Computed values

O-site N dopant in low-density a-InGaZnO4 (5.53 g/cc), O site with Ga–O = 1.90 Å, Zn–O = 2.02, 2.12 Å and In–O = 2.11 Å before defect formation
functional: hybrid DFT (HSE06)
remark: a learned potential made the glass; not checked against measurements, and a related check on crystals missed; a single hole may be bound too weakly; one site in one model
charge-state transition level (0/+) under the CBM: 0.55 eV
charge-state transition level (-/0) under the CBM: 1.25 eV
charge-state transition level (0/+) referenced to the VBM: 2.12 eV
charge-state transition level (-/0) referenced to the VBM: 1.42 eV